Calculated properties

## YScPt2 [P21/m]
r²SCAN results
Bader volume averaged over Y sites: 14.7 Å^3
Bader volume averaged over Sc sites: 10.3 Å^3
Bader volume averaged over Pt sites: 27.2 Å^3

## Li2SbAsS4 [Imma]
r²SCAN results
Bader volume averaged over Li sites: 3.8 Å^3
Bader volume averaged over Sb sites: 19.0 Å^3
Bader volume averaged over As sites: 15.7 Å^3
Bader volume averaged over S sites: 27.7 Å^3

## Nb4VMn5 [P4/mmm]
r²SCAN results
Bader volume averaged over Nb sites: 14.8 Å^3
Bader volume averaged over V sites: 12.0 Å^3
Bader volume averaged over Mn sites: 14.5 Å^3

## Fe6AlSi [P4/mmm]
r²SCAN results
Bader volume averaged over Fe sites: 12.2 Å^3
Bader volume averaged over Al sites: 7.4 Å^3
Bader volume averaged over Si sites: 13.6 Å^3

## La9In2Ga [P4/mmm]
r²SCAN results
Bader volume averaged over La sites: 29.6 Å^3
Bader volume averaged over In sites: 40.5 Å^3
Bader volume averaged over Ga sites: 35.5 Å^3

## Ca2BrClF2 [P4mm]
r2SCAN+rVV10 results
Bader volume averaged over Ca sites: 12.2 Å^3
Bader volume averaged over Br sites: 32.4 Å^3
Bader volume averaged over Cl sites: 27.8 Å^3
Bader volume averaged over F sites: 12.4 Å^3

## ZrRu3Al2 [P4/mmm]
r²SCAN results
Bader volume averaged over Zr sites: 12.1 Å^3
Bader volume averaged over Ru sites: 21.3 Å^3
Bader volume averaged over Al sites: 5.9 Å^3

## C8H18O4S4 [C2/c]
r2SCAN+rVV10 results
Bader volume averaged over C sites: 9.0 Å^3
Bader volume averaged over H sites: 6.5 Å^3
Bader volume averaged over O sites: 18.3 Å^3
Bader volume averaged over S sites: 16.5 Å^3